DFT results

Task: estimate the HSE06 ΔSCF on r²SCAN+rVV10 geometries result for an O atom (in C5H5FeO3; bonded to O and C; one of 2 alike) of the adsorbed product of the step O-Fe(C5H5)* + O3 → O-Fe(C5H5O3)* (earlier: FeCp2 binds at O-H and loses Cp as CpH) on α-cristobalite SiO₂(101) surface with 4.9 single silanol groups per nm² (surface coverage 0.61 nm⁻²) (remark: its lab check passed, but had no case like this; the product may have lower forms; less sure, as electrons probably drifted into a level that the hole pulls down).
Answer: BE(O 1s) relative to E_vac of the surface prior to adsorption (single-line experimental calibration) 539.22 eV and ΔE_B(O 1s) relative to the substrate line 1.27 eV

Q: What does PBEsol ΔSCF on r²SCAN+rVV10 geometries give for a surface O atom (bonded to H and 2 Al, and to Al of the adsorbate; donating an H bond to O; 0.1 Å above the adsorbate-free surface's top heavy atom) beside the adsorbed product of the step O-AlEt2* + H2O2 → O-AlEt(OEt)* + H2O (earlier: AlEt3 monomer binds at O-H and loses Et as C2H6) on hydroxyl-covered (0001) face of alpha-Al₂O₃ bearing 15.3 bridged OH groups per square nanometre (surface coverage 0.73 nm⁻²) (remark: its lab check passed, but had no case like this; the product may have lower forms)?
A: The BE(O 1s) relative to E_vac of the surface prior to adsorption (single-line experimental calibration) is 536.14 eV and the ΔE_B(O 1s) relative to the substrate line is 1.80 eV.

Q: What does PBEsol ΔSCF on r²SCAN+rVV10 geometries give for a surface O atom (bonded to H and 2 Hf; 0.1 Å above the adsorbate-free surface's top heavy atom) beside reacted H2Se (split into HSe (on Hf) and H (on O)) on bare monoclinic HfO2(-111) (coverage 0.76 per nm²) (remark: its lab check passed, but had no case like this; other products may be lower)?
A: The BE(O 1s) relative to E_vac of the surface prior to adsorption (single-line experimental calibration) is 537.00 eV and the ΔE_B(O 1s) relative to the substrate line is 1.35 eV.

Q: What does PBEsol ΔSCF on r²SCAN+rVV10 geometries give for a surface O atom (bonded to 5 La; 3.3 Å below the adsorbate-free surface's top heavy atom) beside the adsorbed product of the step O-H* + AlCl3 → O-AlCl2* + HCl on hydroxylated hexagonal La2O3(0001), with 10.0 OH per nm² (coverage 0.83 per nm²) (remark: its lab check passed, but had no case like this; one of several forms of this termination; the surface is metastable, as it has a lower form; the product may have lower forms; a little less sure, as it converged slowly)?
A: The BE(O 1s) relative to E_vac of the surface prior to adsorption (single-line experimental calibration) is 531.87 eV.

Task: estimate the r²SCAN ΔSCF on r²SCAN+rVV10 geometries result for a surface O atom (bonded to Zn, and to Si of the adsorbate; 0.1 Å above the adsorbate-free surface's top heavy atom) beside the adsorbed product of the step O-H* + SiH3(NiPr2) → O-SiH3* + HNiPr2 on hydroxylated wurtzite ZnO(0001), with 5.6 bridging OH per nm² (coverage 0.92 per nm²) (remark: its lab check passed, but had no case like this; the slab has an unscreened polarization field; the slab's own field lowers the top's lines by roughly 0.2 eV against the substrate's; the product may have lower forms).
Answer: BE(O 1s) relative to E_vac of the surface prior to adsorption (single-line experimental calibration) 533.98 eV, ΔE_B(O 1s) relative to the substrate line 0.70 eV and O 1s XPS shift due to initial-state effects, measured from the substrate's own peak 0.06 eV

Task: estimate the RPBE ΔSCF on r²SCAN+rVV10 geometries result for an O atom (bonded to H and C; accepting an H bond from N, donating an H bond to O) of intact adsorbed hexafluoroacetylacetone (enol) on NH/TiN(111) (1 ML, bulk-continuation N sites) (surface coverage 1.08 nm⁻²) (remark: its lab check passed, but had no case like this; an idealized termination; a bond of the surface opens).
Answer: O 1s core-level binding energy relative to E_F (calibrated against one experimental peak) 533.44 eV

Task: estimate the RPBE ΔSCF on r²SCAN+rVV10 geometries result for an O atom (in CO; bonded to C) of the adsorbed product of the step CoCp(CO)2 → Co(C5H5)(CO)* + CO* on pristine copper (111) substrate (surface coverage 1.14 nm⁻²) (remark: its lab check passed, but had no case like this; not fully relaxed in its magnetic state; the product may have lower forms).
Answer: O 1s core-level binding energy relative to E_F (calibrated against one experimental peak) 531.38 eV

Task: estimate the r²SCAN ΔSCF on r²SCAN+rVV10 geometries result for a surface O atom (bonded to Zr, and to Hf of the adsorbate; 0.7 Å above the adsorbate-free surface's top heavy atom; one of 2 alike) beside the adsorbed product of the step O-H* + O-HfCl3* → (O)2HfCl2* + HCl (earlier: HfCl4 binds at O-H and loses Cl as HCl) on hydroxylated monoclinic ZrO₂(1̄11) surface (4.5 bridging OH/nm²) (surface coverage 0.75 nm⁻²) (remark: its lab check passed, but had no case like this; the product may have lower forms).
Answer: BE(O 1s) relative to E_vac of the surface prior to adsorption (single-line experimental calibration) 533.24 eV, ΔE_B(O 1s) relative to the substrate line -1.42 eV, O 1s XPS shift due to initial-state effects, measured from the substrate's own peak -1.47 eV and O 1s XPS shift due to final-state effects, measured from the substrate's own peak 0.05 eV

Q: What does PBEsol ΔSCF on r²SCAN+rVV10 geometries give for an O atom (bonded to C and Ti) of intact adsorbed Ti(OMe)4 on CoSi₂(111) without adsorbates, its outer trilayer consisting of one Co plane between two Si planes (surface coverage 0.91 nm⁻²) (remark: its lab check passed, but had no case like this; the hole is probably overscreened in this small cell)?
A: The O 1s core-level binding energy relative to E_F (calibrated against one experimental peak) is 531.72 eV.

Task: estimate the RPBE ΔSCF on r²SCAN+rVV10 geometries result for a surface O atom (bonded to 3 Ir, and to Ga of the adsorbate; 0.1 Å above the adsorbate-free surface's top heavy atom) beside intact adsorbed GaCl3 on Ir(111), with a quarter layer of O in fcc hollows (2×2) (coverage 0.98 per nm²) (remark: its lab check passed, but had no case like this; at best metastable, as a reacted form is lower).
Answer: O 1s core-level binding energy relative to E_F (calibrated against one experimental peak) 530.67 eV

Task: estimate the PBEsol ΔSCF on r²SCAN geometries result for an O atom (bonded to 2 Zr at 1.98 to 2.39 Å and 1 Ti at 1.99 Å; 2.7 Å from the defect's centre; 2.1 Å into the monoclinic ZrO2(010) from the electrode's outer plane) at Cl on N's site (in the electrode's outer plane) in a stack of TiN(001)/m-ZrO₂(010)/TiN(001) (+5.5 O/nm²) (remark: atoms' shifts narrowly missed their lab check; one small model of the interface; the oxide's binding energies are probably too high).
Answer: Fermi-level-referenced O 1s binding energy (calibrated with one measured line) 529.90 eV

Q: What does r²SCAN ΔSCF on r²SCAN+rVV10 geometries give for an O atom (bonded to C, and to Ta of the surface) of intact adsorbed EtCOOH on adsorbate-free cubic-phase TaN(100) with structural distortion (surface coverage 0.65 nm⁻²) (remark: its lab check passed, but had no case like this; the thin slab distorts; the surface is metastable, as it has a lower form; the slab is probably too thin, so it may be 0.4 eV off; at best metastable, as a reacted form is lower)?
A: The O 1s core-level binding energy relative to E_F (calibrated against one experimental peak) is 531.83 eV.

Q: What does HSE06 ΔSCF on r²SCAN+rVV10 geometries give for a surface O atom (bonded to H and Ga, and to Sn of the adsorbate; donating an H bond to O; 0.5 Å below the adsorbate-free surface's top heavy atom) beside the adsorbed product of the step O-Sn(NMe2)3* + H2O → O-Sn(NMe2)2(OH)* + HNMe2 (earlier: Sn(NMe2)4 binds at O-H and loses NMe2 as HNMe2) on hydroxylated β-Ga2O3(010), with 5.8 terminal OH and 5.8 bridging OH per nm² (coverage 0.73 per nm²) (remark: its lab check passed, but had no case like this; the product may have lower forms)?
A: The BE(O 1s) relative to E_vac of the surface prior to adsorption (single-line experimental calibration) is 536.84 eV and the ΔE_B(O 1s) relative to the substrate line is 1.08 eV.

Q: What does r²SCAN ΔSCF on r²SCAN+rVV10 geometries give for an O atom (bonded to C; O-C 1.14 Å; one of 3 alike) of intact adsorbed Mo(CO)6 on bare β-Si₃N₄ (0001) surface (surface coverage 0.67 nm⁻²) (remark: its lab check passed, but had no case like this; the surface is metastable, as it has a lower form; at best metastable, as a reacted form is lower)?
A: The BE(O 1s) relative to E_vac of the surface prior to adsorption (single-line experimental calibration) is 538.85 eV.

Task: estimate the PBEsol ΔSCF on r²SCAN+rVV10 geometries result for a surface O atom (bonded to H and 3 Ta; 2.5 Å below the adsorbate-free surface's top heavy atom) beside intact adsorbed pyridine on amorphous Ta₂O₅ with 4.7 OH groups/nm² (surface coverage 0.79 nm⁻²) (remark: its lab check passed, but had no case like this; one small patch, and a learned potential made the glass; the surface is metastable, as it has a lower form).
Answer: BE(O 1s) relative to E_vac of the surface prior to adsorption (single-line experimental calibration) 536.89 eV and ΔE_B(O 1s) relative to the substrate line 1.55 eV

Q: What does r²SCAN ΔSCF on r²SCAN+rVV10 geometries give for an O atom (bonded to Ru; one of 2 alike) of intact adsorbed RuO4 on pristine anatase TiO₂(101) (surface coverage 0.86 nm⁻²) (remark: its lab check passed, but had no case like this; less sure, as electrons probably drifted into a level that the hole pulls down)?
A: The BE(O 1s) relative to E_vac of the surface prior to adsorption (single-line experimental calibration) is 537.93 eV, the ΔE_B(O 1s) relative to the substrate line is 2.34 eV and the O 1s XPS shift due to final-state effects, measured from the substrate's own peak is -0.40 eV.